Crystal  Case  Theory  Remark  Result
SiOCN glass (H atomic fraction 11%, model stoichiometry Si40O40N18C10H14)  reaction Si-C + CH3OH → Si-OCH3 + H-C of one molecule with one Si-C bond, one typical site, d(Si–C) = 1.86 Å, ∠Si–C–X = 109°, 110° and 112° to this bond, attacked Si coordination 2 O + 1 N + 1 C, leaving C coordination 2 H + 2 Si  transition-state theory on r2SCAN+rVV10  not checked against measurements; the glass is a bond-switching model; no tunnelling or back reaction  log10(A/s⁻¹) at 900 °C (ZPE term included in A) 12.3
a-WO3  reaction W-O + HBr → W-Br + H-O of one molecule with one W-O bond, at one 1.7 Å bond picked for a low transition state, with the attacked W bonded to 5 O, and the leaving O to 1 W  transition-state theory on r2SCAN+rVV10  not checked against measurements; a learned potential made the glass; its cells are open ones, with large voids; rough, as the saddle's unstable mode wasn't resolved; the attacked bond doesn't fully break; no tunnelling or back reaction  log10(A/s⁻¹) at 25 °C (ZPE term included in A) 12.5; log10(A/s⁻¹) at 400 °C (ZPE term included in A) 12.1; log10(A/s⁻¹) at 900 °C (ZPE term included in A) 11.9
a-GeS2  reaction S-S + H2O → S-OH + H-S of one molecule with one S-S bond, single S–S bond (2.06 Å) chosen for a low TS energy, attacked S with 1 S and 1 Ge neighbours, leaving S with 1 S and 1 Ge neighbours at an angle of 100° to the bond  transition-state theory on r2SCAN+rVV10  not checked against measurements; a learned potential made the glass; other bonds change too; the highest of 2 saddles; rough, as the saddle's unstable mode wasn't resolved; no tunnelling or back reaction  log10(A/s⁻¹) at 900 °C (ZPE term included in A) 10.6
borophosphosilicate glass with three B and two P to 14 Si (modelled as Si28B6P4O75)  reaction B-O + CH3OH → B-OCH3 + H-O of one molecule with one B-O bond, at one 1.37 Å bond picked for a low transition state, with the attacked B bonded to 3 O, and the leaving O to 1 B and 1 Si at an angle of 125° to the bond  transition-state theory on r2SCAN+rVV10  not checked against measurements; the glass is a bond-switching model; no tunnelling or back reaction  log10(A/s⁻¹) at 25 °C (ZPE term included in A) 14.6; log10 of the first-order rate constant in s⁻¹ at 400 °C for a molecule adjacent to the bond 4.8; log₁₀ of the pseudo-first-order rate constant per bond in s⁻¹, in equilibrium with gas at 1 bar and 400 °C 0.4; log10(A/s⁻¹) at 400 °C (ZPE term included in A) 13.5; log10 of the first-order rate constant in s⁻¹ at 900 °C for a molecule adjacent to the bond 8.2; log₁₀ of the pseudo-first-order rate constant per bond in s⁻¹, in equilibrium with gas at 1 bar and 900 °C 2.2
a-Al2SiO5  reaction Al-O + H2 → Al-H + H-O of one molecule with one Al-O bond, one bond selected for low TS and product energies, r = 1.7 Å, CN(attacked Al) = 4 O, CN(leaving O) = 2 Al, angle at the leaving atom 126°  transition-state theory on r2SCAN+rVV10  not checked against measurements; a learned potential made the glass; other bonds change too; the attacked bond doesn't fully break; no tunnelling or back reaction  log10(A/s⁻¹) at 25 °C (ZPE term included in A) 13.6; log10(A/s⁻¹) at 400 °C (ZPE term included in A) 12.9; log10(A/s⁻¹) at 900 °C (ZPE term included in A) 12.5
amorphous Si:H at 10 at.% H concentration (cell composition H12Si108)  reaction Si-Si + HCl → Si-Cl + H-Si of one molecule with one Si-Si bond, for cleavage of one 2.29 Å bond selected for a low saddle-point energy, between the attacked Si (bonded to 4 Si) and the leaving Si (bonded to 4 Si, at 62°, 111° and 138° to the bond)  transition-state theory on r2SCAN+rVV10  not checked against measurements; a learned potential made the glass; the attacked bond doesn't fully break; no tunnelling or back reaction  log10(A/s⁻¹) at 25 °C (ZPE term included in A) 14.0; log10 of the first-order rate constant in s⁻¹ at 400 °C for a molecule adjacent to the bond 12.6; log10(A/s⁻¹) at 400 °C (ZPE term included in A) 13.4; log10 of the first-order rate constant in s⁻¹ at 900 °C for a molecule adjacent to the bond 12.8; log10(A/s⁻¹) at 900 °C (ZPE term included in A) 13.3
amorphous Si40C44H60 (SiC:H, [H] = 42 at.%)  reaction Si-CH3 + H2S → Si-SH + CH4 of one molecule with one Si-CH3 bond, single typical site, bond length 1.89 Å, first shell of target Si: 4 C, of leaving C: 3 H and 1 Si, angles to the bond at C: 111°, 111°, 112°  transition-state theory on r2SCAN+rVV10  not checked against measurements; the glass is a bond-switching model; no tunnelling or back reaction  log10(A/s⁻¹) at 25 °C (ZPE term included in A) 13.2; log10 of the first-order rate constant in s⁻¹ at 400 °C for a molecule adjacent to the bond 0.8; log₁₀ of the pseudo-first-order rate constant per bond in s⁻¹, in equilibrium with gas at 1 bar and 400 °C -14.2; log10(A/s⁻¹) at 400 °C (ZPE term included in A) 13.2; log10 of the first-order rate constant in s⁻¹ at 900 °C for a molecule adjacent to the bond 6.1; log₁₀ of the pseudo-first-order rate constant per bond in s⁻¹, in equilibrium with gas at 1 bar and 900 °C -5.8
amorphous SiO2 of low density  reaction Si-O + NH3 → Si-NH2 + H-O of one molecule with one Si-O bond, at one 1.63 Å bond picked as typical, with the attacked Si bonded to 4 O, and the leaving O to 2 Si at an angle of 136° to the bond  transition-state theory on r2SCAN+rVV10  not checked against measurements; the glass is a bond-switching model; no tunnelling or back reaction  log10(A/s⁻¹) at 25 °C (ZPE term included in A) 13.6; log10 of the first-order rate constant in s⁻¹ at 400 °C for a molecule adjacent to the bond 0.3; log₁₀ of the pseudo-first-order rate constant per bond in s⁻¹, in equilibrium with gas at 1 bar and 400 °C -8.2; log10(A/s⁻¹) at 400 °C (ZPE term included in A) 13.0; log10 of the first-order rate constant in s⁻¹ at 900 °C for a molecule adjacent to the bond 5.5; log₁₀ of the pseudo-first-order rate constant per bond in s⁻¹, in equilibrium with gas at 1 bar and 900 °C -2.6
porous OSG (SiCOH) with CH3/Si = 2/3 (Si27C18O45H54 cell)  reaction Si-CH3 + HBr → Si-Br + CH4 of one molecule with one Si-CH3 bond, site selected as typical, Si–C distance 1.84 Å, first shell of 3 O and 1 C for the attacked Si, 3 H and 1 Si for the leaving C, Si–C–neighbor angles 110°, 110°, 112°  transition-state theory on r2SCAN+rVV10  not checked against measurements; the glass is a bond-switching model; no tunnelling or back reaction  log10(A/s⁻¹) at 900 °C (ZPE term included in A) 12.2
amorphous SiOₓ with x = 1.75 (modelled as Si40O70)  reaction Si-O + H2 → Si-H + H-O of one molecule with one Si-O bond, at one 1.63 Å bond picked for a low product, with the attacked Si bonded to 4 O, and the leaving O to 2 Si at an angle of 139° to the bond  transition-state theory on r2SCAN+rVV10  not checked against measurements; the glass is a bond-switching model; no tunnelling or back reaction  log10(A/s⁻¹) at 900 °C (ZPE term included in A) 9.6
borosilicate glass with a 4:15 molar ratio of boron to silicon (model composition Si30B8O72)  reaction B-O + HCl → B-Cl + H-O of one molecule with one B-O bond, one site picked for a low-lying product, d(B–O) = 1.37 Å, ∠B–O–B = 130°, attacked B bound to 3 O, leaving O to 2 B  transition-state theory on r2SCAN+rVV10  not checked against measurements; the glass is a bond-switching model; no tunnelling or back reaction  log10(A/s⁻¹) at 900 °C (ZPE term included in A) 11.6
C96H54 model of a-C:H at 36 at% H  reaction C-C + HBr → C-Br + H-C of one molecule with one C-C bond, at one 1.58 Å bond picked for a low transition state, with the attacked C bonded to 1 H and 2 C, and the leaving C to 4 C at angles of 91°, 113° and 133° to the bond  transition-state theory on r2SCAN+rVV10  not checked against measurements; the glass is a bond-switching model; the highest of 2 saddles; no tunnelling or back reaction  log10(A/s⁻¹) at 25 °C (ZPE term included in A) 13.4; log10 of the first-order rate constant in s⁻¹ at 400 °C for a molecule adjacent to the bond 7.1; log₁₀ of the pseudo-first-order rate constant per bond in s⁻¹, in equilibrium with gas at 1 bar and 400 °C 4.0; log10(A/s⁻¹) at 400 °C (ZPE term included in A) 12.7; log10 of the first-order rate constant in s⁻¹ at 900 °C for a molecule adjacent to the bond 9.3; log₁₀ of the pseudo-first-order rate constant per bond in s⁻¹, in equilibrium with gas at 1 bar and 900 °C 4.9
a-HfSiO4  reaction Si-O + NH3 → Si-NH2 + H-O of one molecule with one Si-O bond, single site chosen for a low-energy product: bond length 1.59 Å, Si under attack bound to 4 O, departing O bound to 1 Si and 1 Hf with a bond angle of 103°  transition-state theory on r2SCAN+rVV10  not checked against measurements; a learned potential made the glass; the highest of 2 saddles; no tunnelling or back reaction  log10(A/s⁻¹) at 25 °C (ZPE term included in A) 15.9; log10(A/s⁻¹) at 400 °C (ZPE term included in A) 14.4; log10(A/s⁻¹) at 900 °C (ZPE term included in A) 14.0
a-MgAl2O4  reaction Mg-O + HF → Mg-F + H-O of one molecule with one Mg-O bond, one site picked for a low TS, d(Mg–O) = 1.96 Å, CN(attacked Mg) = 5 O, CN(leaving O) = 2 Al + 1 Mg, angles to the bond at O = 109°, 133°  transition-state theory on r2SCAN+rVV10  not checked against measurements; a learned potential made the glass; other bonds change too; includes the molecule's move from another atom, where it may react more easily; rough, as the saddle's unstable mode wasn't resolved; the attacked bond doesn't fully break; no tunnelling or back reaction  log10(A/s⁻¹) at 25 °C (ZPE term included in A) 13.3; log10(A/s⁻¹) at 400 °C (ZPE term included in A) 12.9; log10(A/s⁻¹) at 900 °C (ZPE term included in A) 12.8
Si44O66 model of amorphous SiOₓ with x = 1.5  reaction Si-O + H2 → Si-H + H-O of one molecule with one Si-O bond, cleavage of one 1.66 Å bond selected for a low-lying TS, attacked Si coordinated to 3 O and 1 Si, departing O to 2 Si, bond angle 121° at that O  transition-state theory on r2SCAN+rVV10  not checked against measurements; the glass is a bond-switching model; no tunnelling or back reaction  log10(A/s⁻¹) at 25 °C (ZPE term included in A) 11.7; log10 of the first-order rate constant in s⁻¹ at 400 °C for a molecule adjacent to the bond -4.0; log₁₀ of the pseudo-first-order rate constant per bond in s⁻¹, in equilibrium with gas at 1 bar and 400 °C -8.2; log10(A/s⁻¹) at 400 °C (ZPE term included in A) 11.3; log10 of the first-order rate constant in s⁻¹ at 900 °C for a molecule adjacent to the bond 2.3; log₁₀ of the pseudo-first-order rate constant per bond in s⁻¹, in equilibrium with gas at 1 bar and 900 °C -1.8
fluorosilicate glass (SiOF) with 7% F (modelled as Si36F8O68)  reaction Si-F + H2S → Si-SH + HF of one molecule with one Si-F bond, at one 1.58 Å bond picked for a low transition state, with the attacked Si bonded to 1 F and 3 O, and the leaving F to 1 Si  transition-state theory on r2SCAN+rVV10  not checked against measurements; the glass is a bond-switching model; no tunnelling or back reaction  log10(A/s⁻¹) at 900 °C (ZPE term included in A) 11.2
a-Si2N2O  reaction Si-N + HCl → Si-Cl + H-N of one molecule with one Si-N bond, single bond of length 1.73 Å chosen for a low saddle-point energy, nearest neighbours 1 O and 3 N for the attacked Si and 3 Si for the leaving N, angles to the bond at the latter 93° and 156°  transition-state theory on r2SCAN+rVV10  not checked against measurements; a learned potential made the glass; rough, as the saddle's unstable mode wasn't resolved; the attacked bond doesn't fully break; a higher saddle may lie on the way; no tunnelling or back reaction  log10(A/s⁻¹) at 900 °C (ZPE term included in A) 12.2
a-GeSe2  reaction Se-Se + HBr → Se-Br + H-Se of one molecule with one Se-Se bond, chosen typical bond 2.35 Å, attacked Se 1×Se + 1×Ge, leaving Se 1×Se + 1×Ge at 91° to the bond  transition-state theory on r2SCAN+rVV10  not checked against measurements; a learned potential made the glass; no tunnelling or back reaction  log10(A/s⁻¹) at 25 °C (ZPE term included in A) 12.0; log10 of the first-order rate constant in s⁻¹ at 400 °C for a molecule adjacent to the bond 2.6; log10(A/s⁻¹) at 400 °C (ZPE term included in A) 12.2; log10 of the first-order rate constant in s⁻¹ at 900 °C for a molecule adjacent to the bond 6.7; log10(A/s⁻¹) at 900 °C (ZPE term included in A) 12.2
amorphous As2Se3  reaction As-Se + HCl → As-Cl + H-Se of one molecule with one As-Se bond, at one 2.4 Å bond picked as typical, with the attacked As bonded to 3 Se, and the leaving Se to 1 Se and 1 As at an angle of 97° to the bond  transition-state theory on r2SCAN+rVV10  not checked against measurements; a learned potential made the glass; other bonds change too; the highest of 2 saddles; no tunnelling or back reaction  log10(A/s⁻¹) at 25 °C (ZPE term included in A) 12.8; log10 of the first-order rate constant in s⁻¹ at 400 °C for a molecule adjacent to the bond 3.2; log10(A/s⁻¹) at 400 °C (ZPE term included in A) 12.9; log10 of the first-order rate constant in s⁻¹ at 900 °C for a molecule adjacent to the bond 7.3; log10(A/s⁻¹) at 900 °C (ZPE term included in A) 12.9